Simulation summary

(101)-oriented alpha-cristobalite SiO2 with 4.9 Q3 Si-OH surface sites per nm², band of the rock of NH2 bonded to Hf (one mode per cell) at the reacting site after the step O-HfCl3* + NH3 → O-HfCl2(NH2)* + HCl (earlier: HfCl4 binds at O-H and loses Cl as HCl), 1.6 nm² surface cell by rev-vdW-DF2 (remark: not checked against measurements; the product may have lower forms) -> I_IR per cell (E ⊥ surface) 0.2 km/mol